PBEsol run on (101)-oriented alpha-cristobalite SiO2 with 4.9 Q3 Si-OH surface sites per nm², band of the Si-O stretch of O bonded to Mo and Si (mixed with the Si-O stretch of OH bonded to Si; Mo-O stretch of O bonded to Mo and Si; one mode per cell) at the reacting site after the step O-MoCl4* + N2H4 → O-MoCl3(NHNH2)* + HCl (earlier: MoCl5 binds at O-H and loses Cl as HCl), cell area 1.6 nm² (remark: such values missed their lab check in r2SCAN+rVV10; the product may have lower forms) finished: harmonic frequency = 980 cm-1
HSE06 at r2SCAN's lattice run on wurtzite gallium mononitride (space group P6_3mc, hexagonal), Al_Ga-N_i pair, charge 0, C1 symmetry, local vibrational mode: the 3rd highest of 6, in a phonon gap (remark: its lab check passed, but had no case like this) finished: harmonic vibrational frequency = 462 cm-1
PBEsol run on amorphous InGaZnO4 surface with 6.9 OH groups per nm², band of the bend of OH bonded to Ga and In (the 2nd highest in wavenumber of 4 such; one mode per cell) at the reacting site after the step O-H* + O-WF5* → (O)2WF4* + HF (earlier: WF6 binds at O-H and loses F as HF), cell area 1.2 nm² (remark: such values missed their lab check in r2SCAN+rVV10; one small patch, and a learned potential made the glass; the product may have lower forms) finished: harmonic frequency = 1035 cm-1